| Formula | Symmetry | System | Functional | Remark | Result |
|---|---|---|---|---|---|
| clean alpha-Al2O3 (0001) | - | band of the rock of CH3 bonded to N (mixed with the antisymmetric deformation of CH3 bonded to N; the highest in wavenumber of 4 such; one mode per cell) at the reacting site after the step SiMe2(NMe2)2 → SiMe2(NMe2)* + NMe2*, supercell cross-section 1.4 nm² | r²SCAN+rVV10 | not checked against measurements; other bonds also changed, which the equation doesn't show; the product may have lower forms | per-cell infrared absorption intensity for light polarized normal to the surface 23 km/mol |
| Ga_Si near the SiO2/Al0.25Ga0.75N polar-face interfaces | - | SiO2/Al0.25Ga0.75N interface #2 (N-polar, (000-1)), 1.2 Å on the amorphous SiO2 side, bonded to 1N+3O | DFT-HSE06 | one site in one model | M_tot (spin) for charge state 0 1 Bohr magnetons; Ga–O bond length, the shortest bond of the Ga atom, in charge state 0 1.878 Å; Q(Ga) from IAO analysis, charge state 0 1.12 e; maximum Hirshfeld spin moment on a single atom (O), charge state 0 0.85 Bohr magnetons |
| reaction SiH3Cl* → SiH2Cl* + H* on Si-terminated MnP-type RhSi(011) (axes b < a < c) precovered with 4.4 CH2CHCH2 per nm² | - | cell cross-section 1.58 nm^2 | rev-vdW-DF2 | not checked against measurements; an adsorbed state may be short-lived; the layer rearranges into a higher form than its reference, and a lower one may exist | reaction energy with each species adsorbed separately -0.70 eV |
| monoclinic zirconium oxide | P21/c | palladium-on-zirconium substitution, charge -3, spin 1/2, about C1 symmetry, nucleus: O with 2 Zr at 1.96 to 2.05 Å and 1 Pd at 2.16 Å, 2.16 Å from the atom with the most spin | DFT-HSE06 | - | ¹⁷O principal hyperfine coupling constant (smallest in magnitude) -47.2 MHz; intermediate-magnitude principal value of the ¹⁷O hyperfine tensor -47.6 MHz; oxygen-17 hyperfine interaction tensor eigenvalue farthest from zero -69.0 MHz; core contribution to the ¹⁷O Fermi contact term 5.05 MHz |